First-principles data

crystal & symmetry & system & theory & remark & result & measured \\
\hline
monoclinic AlAsInP & Pm, monoclinic & - & DFT (PBEsol) & - & average nearest-neighbor distance at the 4-coordinate Al site 2.430 angstrom & - \\
rhombohedral InN$_5$Sc$_2$Y$_2$ & R3m, rhombohedral & - & PET-OMat-S+D3(BJ) (machine-learned potential) & - & bulk modulus 179 GPa & - \\
rhombohedral BN$_2$Sc & R3m, rhombohedral & - & DFT (PBEsol) & - & theoretical density 3.545 g/cm^3; mean nearest-neighbor separation 1.700 angstrom; unit-cell edge length a 2.973 angstrom; cell length c 15.39 angstrom; average nearest-neighbor distance at the 4-coordinate Sc site 2.013 angstrom & - \\
trigonal AlCWZr & P$\bar{3}$m1, trigonal & P3m1 site ordering, fraction of unlike pairs = 17% & DFT (PBEsol) & - & mean atomic volume 15 Å3/atom & - \\
trigonal AlN$_3$Sc$_2$ & P$\bar{3}$m1, trigonal & under uniaxial strain of -1.6% in the [0001] direction & GW (G0W0@PBE) & doubtful: the result may have an error that comes from the set-up or the analysis & computed bandgap energy 1.3 eV & - \\
monoclinic manganese chloride (MnCl$_2$) & C2/m, monoclinic & - & rVV10 & - & mean atomic volume 23 Å3/atom & - \\
rhombohedral CdSSnTe & R3m, rhombohedral & lattice fixed to that of PbCdSTe & DFT (PBE) & doubtful & mean density of states in a window of roughly ±0.2 eV centred on E$_F$ 0.057 states/eV per atom & - \\
cubic lithium iodide & - & - & DFT (PBE) & - & computed bandgap energy 4.2 eV & band gap = 6.1 eV (NaCl structure) \\
rhombohedral Ge$_2$SiSn & R3m, rhombohedral & biaxially strained by +2% in the (10$\bar{1}$0) plane & DFT (PBEsol) & - & mean atomic volume 26 Å3/atom & - \\
cubic tin disulfide (SnS$_2$) & Pa$\bar{3}$, cubic & - & DFT (PBE) & - & bulk modulus 72 GPa & SnS2 (P-3m1): bulk modulus = 27.9 GPa \\
rhombohedral Al$_2$AsP & R3m, rhombohedral & biaxially strained by +2.4% in the (0001) plane & DFT (r2SCAN) & - & computed minimum direct band gap 2.274 eV & - \\
orthorhombic MoO$_5$W & Fmm2, orthorhombic & - & DFT (PBEsol) & - & mean atomic volume 18 Å3/atom & - \\